Computed values

crystal & symmetry & case & method & theoretical band gap [eV] & observed \\
\hline
HfTaC$_{2}$ & R-3m & biaxial ε$_{∥}$ = -1%, (0001) plane & DFT (PBE) & 0.0 & - \\
HfSi$_{3}$O$_{8}$ & P3 & at a pressure of 1.5 GPa & HSE06 hybrid DFT & 6.8 & - \\
CdAg & Pm-3m & - & optB88-vdW & 0.0 & band gap = 0 eV (metallic, no gap) \\
Ta2O5 & Pmmn & - & GLLB-SC & 4.6 & Ta2O5 (phase not stated): band gap = 4.0 eV (approximate) \\
ordered SrAl$_{0.25}$Ga$_{0.75}$SiH & P3m1 & - & HSE06 hybrid DFT & 0.8 & - \\
In$_{4}$Al$_{2}$N$_{5}$P & Cm & biaxial ε$_{∥}$ = +1.2%, (001) plane & r2SCAN+rVV10 & 0.0 & - \\
ordered Ge$_{0.5}$Si$_{2.5}$N$_{4}$ & Pm & biaxial ε$_{∥}$ = +3%, (001) plane & HSE06@PBE & 5.0 & - \\
NaLiNbSe$_{2}$ & P3m1 & - & DFT-LDA & 0.0 & - \\